Calculated properties

Within DFT (PBE), monoclinic Li2Ag5 (C2/m) is found to have a minimum nearest-neighbour distance of 2.793 Å.
Within DFT (PBEsol), a film, in (111) orientation, of Fe3Ni (approximately 8 Å thick) is found to have an a-axis lattice constant of 4.952 Å, an average nearest-neighbor distance of 2.465 Å and a height difference Δz between the highest and lowest atoms of 6.139 Å.